First-principles data

1. amorphous InGaZnO4 of low density (5.53 g/cm³), O atom (neighbours Zn at 1.98 Å (which has 4 O), In at 2.05 Å (4 O), In at 2.11 Å (5 O); 2.74 Å from the defect) at an O vacancy (charge +1; the missing O was bonded to 1 In and 2 Ga; nearest metals Ga at 1.7 Å, In at 1.8 Å, Ga at 2.5 Å, Zn at 3.4 Å and In at 3.4 Å): r2SCAN (remark: not checked against measurements; a learned potential made the glass; this form is never the stable one in HSE06) isotropic ¹⁷O hyperfine constant a_iso -42.7 MHz, ¹⁷O hyperfine coupling Axx (smallest-magnitude principal value) -25.4 MHz, ¹⁷O hyperfine principal value (intermediate in magnitude) -25.7 MHz, ¹⁷O hyperfine coupling Azz (largest-magnitude principal value) -77.0 MHz